{"compound": "In2NP", "space_group": "No. 164", "method": "PET-OMat-S (machine-learned potential)", "enthalpy of formation [eV atom⁻¹]": 0.41}